Simulation summary

AlGa2N2Sb (P63mc, #186)
functional: rSCAN
remark: doubtful
density of electronic states g(E) within roughly 0.4 eV on either side of the Fermi level: 0.181 states/eV per atom

AlPd2Pt (P4/mmm, #123)
functional: DFT-PBEsol
density of electronic states g(E) within roughly 0.2 eV on either side of the Fermi level: 0.788 states/eV per atom
average electron speed at the Fermi level: 3.659 10⁵ m/s
Voigt–Reuss–Hill shear modulus: 76.41 GPa
E_Hill: 204.6 GPa
C11: 271.6 GPa
C12: 181.0 GPa